{"compound": "Co2NbSi", "space_group": "I4/mmm", "method": "DFT-r2SCAN", "calculated density [g/cc]": 7.83, "energy relative to competing phases [meV per atom]": 201, "cohesion energy [eV per atom]": 5.45, "density of states at the Fermi energy [per eV per atom]": 0.34}
{"compound": "AgMn5Ge4", "space_group": "Pbcm", "method": "DFT-r2SCAN", "calculated density [g/cc]": 7.45, "energy relative to competing phases [meV per atom]": 78, "cohesion energy [eV per atom]": 3.53, "density of states at the Fermi energy [per eV per atom]": 0.36}